The band of the bend of OH bonded to two Zn (the lower in wavenumber of 2 such; one mode per cell) at the reacting site before the step O-H* + Si(OEt)4 → O-Si(OEt)3* + EtOH on amorphous InGaZnO4 with a surface OH density of 6.9 nm⁻² (1.2 nm² cell) was studied in rev-vdW-DF2 (remark: not checked against measurements; one small patch, and a learned potential made the glass; less sure, as it couples to atoms that were held), where its infrared intensity (per cell, field normal to the surface) equals 13 km/mol.
Within r2SCAN+rVV10, an MFM capacitor at V = 0 (film: Pca21 Hf0.5Zr0.5O2 (001), both electrodes: TiN (111) with Ti termination) (8 cation planes thick, ordered alloy, rock-salt TiN strained to fit the film, abrupt single-domain model, polarization counted from cubic fluorite, with Ru in place of the metal of the electrode's first plane at its top interface, polarized away from the top interface) (remark: the same calculation in HSE06 missed its lab check; the film became distorted at an interface) is found to have an electron barrier (interface that the polarization points away from) of 1.34 eV, an electron barrier (interface that the polarization points toward) of 0.37 eV, a hole barrier (interface that the polarization points away from) of 3.23 eV and a hole barrier (interface that the polarization points toward) of 4.20 eV.
Sr,W-codoped polar orthorhombic Hf0.5Zr0.5O2 (Pca2₁) with 6.25% Sr and 6.25% W on the cation sites (stress-free, one quasi-random Hf14Zr14Sr2W2O64 cell, uniform polarization reversal with oxygen crossing the cation planes, through Pbcm) was studied in r2SCAN+rVV10, where its volume per cation site (at the transition state) equals 33.30 Å³ and its theoretical band gap (at the transition state) equals 2.83 eV.
Within r2SCAN ΔSCF, La on Zr's site next to a vacancy of O in HfZrO4 in Pc (polar orthorhombic phase, Hf and Zr in alternate (001) planes, charge -1, on the O site with 2 Zr at 2.04 to 2.16 Å and 1 Hf at 2.13 Å, atom: O with 2 Hf at 2.09 to 2.21 Å, 1 Zr at 2.17 Å and 1 La at 2.48 Å, 2.5 Å from the defect) (remark: such values missed their lab check) is found to have a core-level O 1s binding-energy shift (relative to the same site in the perfect crystal) of -0.51 eV, a core-level O 1s binding-energy shift (relative to the mean over O's sites in the perfect crystal) of -0.30 eV, an initial-state part of the O 1s shift (relative to the same site in the perfect crystal) of -0.48 eV and a final-state (screening) part of the O 1s shift (relative to the same site in the perfect crystal) of -0.03 eV.